DFT results

With HSE06, we obtain for a nearest-neighbor F_C–Ti_Si pair in 4H-SiC (space group P6_3mc, #186) (4H polytype, charge 0, spin 1/2, on the hexagonal site of Si and the quasi-cubic site of C, about Cs symmetry, nucleus: Ti with 3 C at 1.99 to 2.08 Å and 1 F at 2.02 Å, part of the defect and with the most spin) a spin-up minus spin-down electron count in the atom's Voronoi cell of 0.549 electrons, a Ns↑ − Ns↓ in the atom's PAW sphere of 0.006 electrons, a p-orbital spin population in the atom's PAW sphere of 0.025 electrons and a d-orbital spin population in the atom's PAW sphere of 0.442 electrons.